compound; system; method; remark; final-state total energy relative to the neutral passivated site plus a hole at the InP valence-band edge [eV]
dangling bond on an In atom bonded to two P and one O, close to the interface of In-terminated InP(001) with Al2O3; 0.4 Å into the InP from interface 2, the lower cation-terminated (001) face of InP against Al2O3, total charge +1, reaction: In-H → bare In + H in a nearby bond; r²SCAN; "one path at one site in one model; the bonds that change differ from those named; the products have a lower arrangement; not checked against measurements"; 0.04